ωB97M-V//ωB97X-D3(BJ) gives gaseous NF2Br (name: bromodifluoroamine) a N 2p character of the excess-electron orbital in the fragmented anion of 76 %, a F 2p character of the excess-electron orbital in the fragmented anion of 21 % and a root-mean-square radius of the orbital occupied by the excess electron in the dissociated anion of 1.0 Å.